Computed values

rev-vdW-DF2//r2SCAN+rVV10 predicts that the reaction O-[C3H9Si]* + MoCl5 → O-MoCl4* + [C3H9Si]Cl at a full inhibitor layer of (dimethylamino)trimethylsilane (bound by SiMe3(NMe2) + H* → SiC3H9* + C2H7N; 3.4 per nm²), less one molecule per cell, on a-TiO2 with a surface OH coverage of 4.1 per nm² (1.46 nm² supercell) (remark: not checked against measurements; one patch of a glass that a learned potential made; the separated products may be too high) has a reaction energy including product desorption, relative to the separated reactants of -1.04 eV.
rev-vdW-DF2//r2SCAN+rVV10 predicts that the reaction H* → H(g) (desorption of a radical) at a surface Ga atom at the trench's edge on β2 phase of the otherwise clean GaAs(001)-(2×4) surface (nothing adsorbed on one neighboring As, simulation cell of 2.55 nm²) (remark: not checked against measurements) has an E_desorption of 1.81 eV.